First-principles data

We ran PBEsol on amorphous WC (melt-quenched) (remark: some light atoms bonded to each other; a learned potential made the glass) and found that its min. C–C NN distance is 1.35 angstrom, its minimum C–W pair distance r_min is 1.94 angstrom and its min. W–W NN distance is 2.52 angstrom.